InGaAl6As6BiSb (Cm) | DFT (r2SCAN) | mixing enthalpy with respect to Cm In2Al6As6BiSb and Cm Ga2Al6As6BiSb -0.697 meV atom⁻¹